crystal	space group	functional	result
FeTiAsO6	P-31c	HSE06	calculated smallest direct gap 3.26 eV
K4P2O6·4H2O	Cc	HSE06	calculated smallest direct gap 6.14 eV; bandgap calculated with spin–orbit coupling (SOC) 6.01 eV